Formula & System & Method & Remark & Result \\
\hline
a 4-layer stack of MoSe2 in AbA BcB AbA BcB stacking & sites lettered from the bottom, anions in capitals & optB86b-vdW & not checked against measurements; sensitive to the choice of valence shells & interlayer adhesion energy per interface 24.97 meV Å⁻² \\
4-layer stack of WSi2N4 in AbBcBbA CaAbAaC AbBcBbA BcCaCcB stacking & bottom-up stacking notation, uppercase anions & rev-vdW-DF2 & not checked against measurements; this method probably binds layers somewhat too strongly & interlayer adhesion energy per interface 23.63 meV Å⁻² \\
parallel bilayer of WSi2N4 on MoSi2N4 sliding from AbBcBbA BcCaCcB to AbBcBbA CaAbAaC stacking & stacking listed bottom to top, anions in uppercase, layers strained to a common in-plane lattice constant & optB86b-vdW & not checked against measurements; this method probably binds layers somewhat too strongly & interlayer binding energy (in AbBcBbA CaAbAaC stacking) 27.01 meV/Å²; sliding barrier (out of AbBcBbA CaAbAaC stacking) 11.72 meV per unit cell; sliding barrier per area (out of AbBcBbA CaAbAaC stacking) 1.603 meV/Å²; sliding barrier (out of AbBcBbA BcCaCcB stacking) 11.67 meV per unit cell \\
parallel MoSi₂N₄ bilayer sliding from AbBcBbA BcCaCcB to AbBcBbA CaAbAaC stacking & -2% equibiaxial strain, bottom-up stacking notation, uppercase anions & rev-vdW-DF2 & not checked against measurements; this method probably binds layers somewhat too strongly & Eb 22.82 meV Å⁻²; interlayer sliding barrier 9.65 meV per unit cell; barrier height per unit area along the sliding path 1.376 meV Å⁻² \\
monolayer boron phosphide on a polar monolayer of α-In2Se3-type Ga2S3 & 2×2 on √3×√3 cells, rotated by 30°, the polar layer strained to fit, the polar layer's dipole away from boron phosphide, which lies on its sixfold side & optB86b-vdW & not checked against measurements; rough, as the gap is nearly or fully closed; this method probably binds layers somewhat too strongly & Eb 18.68 meV Å⁻² \\
a bilayer of GaSe-type GaInTe2 (Te-Ga-In-Te from the bottom) sliding from AbbA BccB to AbbA CaaC stacking & sites lettered from the bottom, anions in capitals & LDA & not checked against measurements; the LDA lacks long-range dispersion & interlayer binding energy (in AbbA BccB stacking) 10.80 meV/Å² \\
monolayer GaSe-type AlS on a polar monolayer of CuInP2S6 & √3×√3 on 1×1 cells, rotated by 30°, the polar layer strained to fit, the polar layer's dipole towards GaSe-type AlS, which lies on its side with the Cu & optB86b-vdW & not checked against measurements; this method probably binds layers somewhat too strongly & Eb 20.93 meV Å⁻² \\
5-layer stack of BN in Ab Ba Cb Bc Cb stacking & bottom-up stacking notation, uppercase anions & optB86b-vdW & not checked against measurements; this method probably binds layers somewhat too strongly & interlayer adhesion energy per interface 25.41 meV Å⁻² \\